Formula  Space group  Functional  Result
tetragonal BiCoO₃  -  r2SCAN+U  formation energy -1.27 eV/atom
ordered Ag₃AuTe₁.₅S₀.₅  Imm2, orthorhombic  r2SCAN+rVV10  volumetric mass density 8.79 g/cc; energy of cohesion 3.14 eV/atom
α-B₆O  -  diffusion Monte Carlo on cohesion (with LDA's fixed nodes)  DMC atomization energy per atom 6.33 eV/atom
LiNbO3-type MnSnO₃  -  r2SCAN+U  maximum altermagnetic splitting ΔE_max 0.14 eV; average altermagnetic (AM) splitting of opposite-spin bands 0.033 eV; energy gain of the most stable altermagnetic configuration over the lowest non-altermagnetic one 4.5 meV per magnetic atom